At the HSE06 band edges on the r2SCAN+rVV10 line-up level, a shorted capacitor of tetragonal (P4mm) PbTiO3 (001) between Pt(001) electrodes (17 cation planes thick, ending in PbO, at -2% biaxial strain, fcc Pt strained to fit the film, abrupt single-domain model) (remark: this method missed its lab check) shows an electron barrier Φ$_e$ at the interface with negative bound polarization charge of 2.05 eV, an electron injection barrier at the electrode to which the polarization points of 1.40 eV, a Schottky barrier for holes Φ$_{Bp}$ (P away from the contact) of 0.94 eV and a p-type Schottky barrier with polarisation pointing towards the interface of 1.60 eV. At the HSE06 band edges on the r2SCAN+rVV10 line-up level, a shorted metal-insulator-metal capacitor with IrAl(110) electrodes and a wurtzite AlN(0001) dielectric (8 cation planes thick, CsCl-type IrAl strained to fit the film, abrupt single-domain model) (remark: this method missed its lab check; the electrode is strained by up to 5.8%; sensitive to the k-mesh) shows an electron barrier Φ$_e$ at the interface with negative bound polarization charge of 3.16 eV, an electron injection barrier at the electrode to which the polarization points of 3.20 eV, a Schottky barrier for holes Φ$_{Bp}$ (P away from the contact) of 2.51 eV and a p-type Schottky barrier with polarisation pointing towards the interface of 2.47 eV. According to r2SCAN+rVV10, the short-circuited Pt(111)/Pca2_1-HfO$_2$(001)/Pt(111) heterostructure (8 cation planes thick, fcc Pt strained to fit the film, abrupt single-domain model, polarization counted from cubic fluorite) (remark: the same calculation in HSE06 missed its lab check; the electrode is strained by up to 6.2%; an electrode reconstructed) has an electron barrier Φ$_e$ at the interface with negative bound polarization charge of 3.10 eV, an electron injection barrier at the electrode to which the polarization points of 3.34 eV, a Schottky barrier for holes Φ$_{Bp}$ (P away from the contact) of 1.89 eV and a p-type Schottky barrier with polarisation pointing towards the interface of 1.64 eV. At the r2SCAN+rVV10 level, the short-circuited Ru(0001)/Pca2_1-Hf$_{0.5}$Zr$_{0.5}$O$_2$(111)/Ru(0001) heterostructure (6 cation planes thick, ordered alloy, hcp Ru strained to fit the film, abrupt single-domain model, polarization counted from cubic fluorite, with La in place of all the outermost cations and 1/2 O removed for each outermost cation at its top interface, polarized away from the top interface) (remark: the same calculation in HSE06 missed its lab check) shows an electron barrier Φ$_e$ at the interface with negative bound polarization charge of 2.45 eV, an electron injection barrier at the electrode to which the polarization points of 1.97 eV, a Schottky barrier for holes Φ$_{Bp}$ (P away from the contact) of 2.11 eV and a p-type Schottky barrier with polarisation pointing towards the interface of 2.59 eV. At the TASK on r2SCAN+rVV10 geometries level, a shorted capacitor of wurtzite AlN (0001) between N-ended NbN(111) electrodes (8 cation planes thick, rock-salt NbN strained to fit the film, abrupt single-domain model) (remark: the same calculation in HSE06 missed its lab check; an electrode reconstructed) shows an electron barrier Φ$_e$ at the interface with negative bound polarization charge of 5.27 eV, an electron injection barrier at the electrode to which the polarization points of 4.13 eV, a Schottky barrier for holes Φ$_{Bp}$ (P away from the contact) of 0.71 eV and a p-type Schottky barrier with polarisation pointing towards the interface of 1.85 eV. At the TASK on r2SCAN+rVV10 geometries level, a shorted capacitor of tetragonal (P4mm) BaTiO3 (001) between RuO2-ended SrRuO3(001) electrodes (21 cation planes thick, ending in BaO, cubic perovskite SrRuO3 strained to fit the film, abrupt single-domain model) (remark: the same calculation in HSE06 missed its lab check; sensitive to spin; a band edge is near the Fermi level in r2SCAN+rVV10, so carriers may spill into the film) shows an electron barrier Φ$_e$ at the interface with negative bound polarization charge of 1.33 eV, an electron injection barrier at the electrode to which the polarization points of 0.39 eV, a Schottky barrier for holes Φ$_{Bp}$ (P away from the contact) of 1.28 eV and a p-type Schottky barrier with polarisation pointing towards the interface of 2.22 eV. At the PBEsol on r2SCAN+rVV10 geometries level, a short-circuited V(001)/PbTiO$_3$(001)/V(001) capacitor with a tetragonal P4mm film (16 cation planes thick, ending in TiO2 below and PbO above, bcc V strained to fit the film, abrupt single-domain model, polarized toward the top interface) (remark: the same calculation in HSE06 missed its lab check; the electrode is strained by up to 7.9%; carriers spilled into the film in r2SCAN+rVV10, so barriers and fields reflect a pinned band edge, not the interface) shows an electron barrier Φ$_e$ at the interface with negative bound polarization charge of -0.06 eV, an electron injection barrier at the electrode to which the polarization points of 0.02 eV, a Schottky barrier for holes Φ$_{Bp}$ (P away from the contact) of 1.79 eV and a p-type Schottky barrier with polarisation pointing towards the interface of 1.70 eV. At the RPBE on r2SCAN+rVV10 geometries level, a short-circuited capacitor of tetragonal P4mm BaTiO$_3$(001) with Ru-terminated RuAl(001) electrodes (16 cation planes thick, ending in TiO2 below and BaO above, CsCl-type RuAl strained to fit the film, abrupt single-domain model, polarized away from the top interface) (remark: the same calculation in HSE06 missed its lab check; the electrode is strained by up to 5.9%; carriers spilled into the film in r2SCAN+rVV10, so barriers and fields reflect a pinned band edge, not the interface) shows an electron barrier Φ$_e$ at the interface with negative bound polarization charge of -0.11 eV, an electron injection barrier at the electrode to which the polarization points of -0.07 eV, a Schottky barrier for holes Φ$_{Bp}$ (P away from the contact) of 2.02 eV and a p-type Schottky barrier with polarisation pointing towards the interface of 1.98 eV. At the PBEsol on r2SCAN+rVV10 geometries level, a shorted capacitor of wurtzite Al0.67Sc0.33N (0001) between Re(0001) electrodes (8 cation planes thick, ordered alloy with zigzag chains of the rarer cation, hcp Re strained to fit the film, abrupt single-domain model) (remark: the same calculation in HSE06 missed its lab check) shows an electron barrier Φ$_e$ at the interface with negative bound polarization charge of 0.95 eV, an electron injection barrier at the electrode to which the polarization points of 1.06 eV, a Schottky barrier for holes Φ$_{Bp}$ (P away from the contact) of 1.90 eV and a p-type Schottky barrier with polarisation pointing towards the interface of 1.78 eV. At the PBEsol on r2SCAN+rVV10 geometries level, a shorted capacitor of wurtzite ZnO (0001) between Rh(111) electrodes (8 cation planes thick, fcc Rh strained to fit the film, abrupt single-domain model) (remark: the same calculation in HSE06 missed its lab check; carriers spilled into the film in r2SCAN+rVV10, so barriers and fields reflect a pinned band edge, not the interface) shows an electron barrier Φ$_e$ at the interface with negative bound polarization charge of -0.61 eV, an electron injection barrier at the electrode to which the polarization points of 0.05 eV, a Schottky barrier for holes Φ$_{Bp}$ (P away from the contact) of 1.31 eV and a p-type Schottky barrier with polarisation pointing towards the interface of 0.66 eV. According to PBEsol with a finer k-mesh on r2SCAN+rVV10 geometries, a short-circuited capacitor of tetragonal P4mm BaTiO$_3$(001) with Ir-terminated IrAl(001) electrodes (17 cation planes thick, ending in BaO, CsCl-type IrAl strained to fit the film, abrupt single-domain model) (remark: the same calculation in HSE06 missed its lab check; the electrode is strained by up to 6.2%; carriers spilled into the film in r2SCAN+rVV10, so barriers and fields reflect a pinned band edge, not the interface) has an electron barrier Φ$_e$ at the interface with negative bound polarization charge of -0.25 eV, an electron injection barrier at the electrode to which the polarization points of 0.57 eV, a Schottky barrier for holes Φ$_{Bp}$ (P away from the contact) of 2.09 eV and a p-type Schottky barrier with polarisation pointing towards the interface of 1.28 eV. At the RPBE on r2SCAN+rVV10 geometries level, a short-circuited TaN(111)/ZnO(0001)/TaN(111) capacitor with a wurtzite film and N-terminated electrodes (8 cation planes thick, rock-salt TaN strained to fit the film, abrupt single-domain model) (remark: the same calculation in HSE06 missed its lab check; an electrode reconstructed; sensitive to the k-mesh; carriers spilled into the film in r2SCAN+rVV10, so barriers and fields reflect a pinned band edge, not the interface) shows an electron barrier Φ$_e$ at the interface with negative bound polarization charge of -0.94 eV, an electron injection barrier at the electrode to which the polarization points of -0.30 eV, a Schottky barrier for holes Φ$_{Bp}$ (P away from the contact) of 1.86 eV and a p-type Schottky barrier with polarisation pointing towards the interface of 1.21 eV. At the RPBE on r2SCAN+rVV10 geometries level, a short-circuited TiN(111)/Al$_{0.67}$Sc$_{0.33}$N(0001)/TiN(111) capacitor with a wurtzite film and Ti-terminated electrodes (8 cation planes thick, ordered alloy with zigzag chains of the rarer cation, at -1% biaxial strain, rock-salt TiN strained to fit the film, abrupt single-domain model) (remark: the same calculation in HSE06 missed its lab check; the electrode is strained by up to 6.5%) shows an electron barrier Φ$_e$ at the interface with negative bound polarization charge of 0.73 eV, an electron injection barrier at the electrode to which the polarization points of 1.77 eV, a Schottky barrier for holes Φ$_{Bp}$ (P away from the contact) of 2.45 eV and a p-type Schottky barrier with polarisation pointing towards the interface of 1.40 eV. According to LDA on r2SCAN+rVV10 geometries, an orthorhombic (Pca2_1) Hf$_{0.5}$Zr$_{0.5}$O$_2$(001) ferroelectric capacitor with Ti-terminated TiB$_2$(0001) electrodes at zero bias (8 cation planes thick, ordered alloy, AlB2-type TiB2 strained to fit the film, abrupt single-domain model, polarization counted from cubic fluorite) (remark: the same calculation in HSE06 missed its lab check; a band edge is near the Fermi level in r2SCAN+rVV10, so carriers may spill into the film) has an electron barrier Φ$_e$ at the interface with negative bound polarization charge of 0.64 eV, an electron injection barrier at the electrode to which the polarization points of 0.21 eV, a Schottky barrier for holes Φ$_{Bp}$ (P away from the contact) of 3.33 eV and a p-type Schottky barrier with polarisation pointing towards the interface of 3.76 eV. According to RPBE on r2SCAN+rVV10 geometries, a short-circuited Al(111)/wurtzite Al$_{0.67}$Sc$_{0.33}$N(0001)/Al(111) capacitor (8 cation planes thick, ordered alloy with zigzag chains of the rarer cation, fcc Al strained to fit the film, abrupt single-domain model, with 1 N removed and 1 O added for each outermost cation at its top interface, polarized away from the top interface) (remark: the same calculation in HSE06 missed its lab check) has an electron barrier Φ$_e$ at the interface with negative bound polarization charge of 0.53 eV, an electron injection barrier at the electrode to which the polarization points of 0.99 eV, a Schottky barrier for holes Φ$_{Bp}$ (P away from the contact) of 2.53 eV and a p-type Schottky barrier with polarisation pointing towards the interface of 2.07 eV. At the PBEsol on r2SCAN+rVV10 geometries level, an orthorhombic (Pca2_1) Hf$_{0.5}$Zr$_{0.5}$O$_2$(001) ferroelectric capacitor with Nb-terminated NbN(111) electrodes at zero bias (8 cation planes thick, ordered alloy, rock-salt NbN strained to fit the film, abrupt single-domain model, polarization counted from cubic fluorite) (remark: the same calculation in HSE06 missed its lab check; an electrode reconstructed; a band edge may be pinned at the Fermi level) shows an electron barrier Φ$_e$ at the interface with negative bound polarization charge of 0.79 eV, an electron injection barrier at the electrode to which the polarization points of 0.30 eV, a Schottky barrier for holes Φ$_{Bp}$ (P away from the contact) of 3.24 eV and a p-type Schottky barrier with polarisation pointing towards the interface of 3.73 eV. At the r2SCAN+rVV10 level, a short-circuited Mo(110)/wurtzite Al$_{0.67}$Sc$_{0.33}$N(0001)/Mo(110) capacitor (10 cation planes thick, ordered alloy with zigzag chains of the rarer cation, bcc Mo strained to fit the film, abrupt single-domain model) (remark: the same calculation in HSE06 missed its lab check) shows an electron barrier Φ$_e$ at the interface with negative bound polarization charge of 1.02 eV, an electron injection barrier at the electrode to which the polarization points of 1.43 eV, a Schottky barrier for holes Φ$_{Bp}$ (P away from the contact) of 2.31 eV and a p-type Schottky barrier with polarisation pointing towards the interface of 1.90 eV. According to PBEsol on r2SCAN+rVV10 geometries, an orthorhombic (Pca2_1) ZrO$_2$(001) ferroelectric capacitor with N-terminated VN(111) electrodes at zero bias (8 cation planes thick, rock-salt VN strained to fit the film, abrupt single-domain model, polarization counted from cubic fluorite) (remark: the same calculation in HSE06 missed its lab check; the electrode is strained by up to 5.0%; an electrode reconstructed) has an electron barrier Φ$_e$ at the interface with negative bound polarization charge of 1.77 eV, an electron injection barrier at the electrode to which the polarization points of 2.22 eV, a Schottky barrier for holes Φ$_{Bp}$ (P away from the contact) of 2.11 eV and a p-type Schottky barrier with polarisation pointing towards the interface of 1.66 eV. According to LDA on r2SCAN+rVV10 geometries, (001)-oriented m-HfO$_2$ (P21/c) between two tungsten (110) electrodes shorted to each other (8 cation planes thick, clamped to the polar phase's lattice, twofold axis a along the polar phase's long axis, bcc W strained to fit the film, abrupt single-domain model) (remark: the same calculation in HSE06 missed its lab check) has a Schottky barrier for electrons, averaged over the two electrodes of 0.99 eV and a hole injection barrier averaged over the top and bottom electrodes of 2.95 eV. At the PBEsol with a finer k-mesh on r2SCAN+rVV10 geometries level, the short-circuited Mo(110)/Pca2_1-Hf$_{0.5}$Zr$_{0.5}$O$_2$(001)/Mo(110) heterostructure (8 cation planes thick, ordered alloy, bcc Mo strained to fit the film, abrupt single-domain model, polarization counted from cubic fluorite, with 1/2 F added for each outermost cation at its top interface, polarized toward the top interface) (remark: the same calculation in HSE06 missed its lab check) shows an electron barrier Φ$_e$ at the interface with negative bound polarization charge of 1.43 eV, an electron injection barrier at the electrode to which the polarization points of 1.50 eV, a Schottky barrier for holes Φ$_{Bp}$ (P away from the contact) of 2.60 eV and a p-type Schottky barrier with polarisation pointing towards the interface of 2.53 eV. According to spin-polarized r2SCAN+rVV10 on geometries relaxed without spin, a (001)-oriented ferroelectric PbTiO$_3$ film (P4mm) sandwiched between short-circuited TiN(001) electrodes (17 cation planes thick, ending in TiO2, rock-salt TiN strained to fit the film, abrupt single-domain model) (remark: the same calculation in HSE06 missed its lab check; the electrode is strained by up to 8.1%; sensitive to the k-mesh; carriers spilled into the film in r2SCAN+rVV10, so barriers and fields reflect a pinned band edge, not the interface) has an electron barrier Φ$_e$ at the interface with negative bound polarization charge of -0.01 eV, an electron injection barrier at the electrode to which the polarization points of -0.41 eV, a Schottky barrier for holes Φ$_{Bp}$ (P away from the contact) of 1.95 eV and a p-type Schottky barrier with polarisation pointing towards the interface of 2.35 eV. At the LDA on r2SCAN+rVV10 geometries level, a short-circuited Al(001)/wurtzite AlN(0001)/Al(001) capacitor (8 cation planes thick, fcc Al strained to fit the film, abrupt single-domain model) (remark: the same calculation in HSE06 missed its lab check; an electrode reconstructed) shows an electron barrier Φ$_e$ at the interface with negative bound polarization charge of 1.91 eV, an electron injection barrier at the electrode to which the polarization points of 1.92 eV, a Schottky barrier for holes Φ$_{Bp}$ (P away from the contact) of 2.41 eV and a p-type Schottky barrier with polarisation pointing towards the interface of 2.41 eV. According to LDA on r2SCAN+rVV10 geometries, a short-circuited NbN(111)/Zn$_{0.67}$Mg$_{0.33}$O(0001)/NbN(111) capacitor with a wurtzite film and Nb-terminated electrodes (8 cation planes thick, ordered alloy with zigzag chains of the rarer cation, rock-salt NbN strained to fit the film, single domain) (remark: the same calculation in HSE06 missed its lab check; an interface reacted; carriers spilled into the film in r2SCAN+rVV10, so barriers and fields reflect a pinned band edge, not the interface) has an electron barrier Φ$_e$ at the interface with negative bound polarization charge of -0.21 eV, an electron injection barrier at the electrode to which the polarization points of -0.87 eV, a Schottky barrier for holes Φ$_{Bp}$ (P away from the contact) of 1.90 eV and a p-type Schottky barrier with polarisation pointing towards the interface of 2.55 eV. At the r2SCAN+rVV10 level, a shorted capacitor of wurtzite AlN (0001) between O-ended IrO2(100) electrodes (8 cation planes thick, rutile IrO2 strained to fit the film, single domain) (remark: the same calculation in HSE06 missed its lab check; an electrode reconstructed; an interface reacted) shows an electron barrier Φ$_e$ at the interface with negative bound polarization charge of 3.59 eV, an electron injection barrier at the electrode to which the polarization points of 3.29 eV, a Schottky barrier for holes Φ$_{Bp}$ (P away from the contact) of 1.33 eV and a p-type Schottky barrier with polarisation pointing towards the interface of 1.63 eV.